Computed values

* AuGaBi2 (space group P4/mmm): DFT (PBEsol) D(E) averaged from about 0.2 eV below to about 0.2 eV above EF 0.453 states/eV per atom, mean Fermi speed 9.740 10⁵ m/s
* CdFeSSe (space group Cm): r2SCAN meta-GGA net spin moment 0.0 μ_B/atom
* SrNbSbS6 (space group P312), uniaxially strained by -1.5% along [0001]: DFT (PBEsol) (remark: doubtful) D(E) averaged from about 0.2 eV below to about 0.2 eV above EF 0.157 states/eV per atom
* GeSi3O8 (space group P2/m), using the SnSi3O8 cell parameters: MACE-MPA-0+D3(BJ) (machine-learned potential) B0 191 GPa